Simulation summary

When interstitial carbon near the 4H-SiC(11-20)/SiO2 interface (2.2 Å into the amorphous SiO2 from interface 1, bonded to 1 O + 1 Si at charge +2, bonded to 1 O + 2 Si at charge -2) is calculated with r²SCAN (remark: one site in one model; one charge is only metastable; includes a wider rearrangement of the stack; the same calculation in HSE06 missed its lab check), the Fermi level above the 4H-SiC VBM at which charge states 0 and -1 have equal formation energy is 2.93 eV.